First-principles data

tetragonal VTe4 in No. 125 was studied in r2SCAN+rVV10, where its average Bader charge of V equals 1.15 e and its average Bader charge of Te equals -0.29 e. Within r2SCAN meta-GGA, tetragonal Fe5Rh in No. 123 is found to have a V/N of 12.3 A^3/atom. Within r2SCAN meta-GGA, tetragonal Rb3TeF8 in No. 121 is found to have a theoretical bandgap energy of 0.49 eV. Within r2SCAN meta-GGA, monoclinic Sr3Pd2Zn4 in No. 12 is found to have an imaginary dielectric function ε_2 (interband only) at 3 eV of 6.1 and an imaginary dielectric function ε_2 (interband only) at 5 eV of 2.5.